Task: estimate the RPA+ on HSE06's orbitals result for H diffusing interstitially in zinc-blende GaP (+1 charge state).
Answer: 3D migration barrier 0.82 eV

Q: What does RPA+ on r2SCAN's orbitals give for Zn diffusing interstitially in α-quartz SiO₂ (neutral) (remark: this method missed its lab check)?
A: The migration barrier along [0 0 1] is 0.07 eV.